DFT results

Calculations on a Cl atom (in ClMoO2; bonded to Mo) of reacted MoO2Cl2 (split into ClMoO2 (on O and Ti) and Cl (on Ti)) on clean rutile TiO<sub>2</sub>(110) (0.87 nm⁻² coverage) with r2SCAN+rVV10 (remark: other products may be lower) yield a bond distance R(Cl–Mo) of 2.24 angstrom and a vertical offset Δz from the highest non-H atom of the pre-adsorption surface of 2.8 angstrom.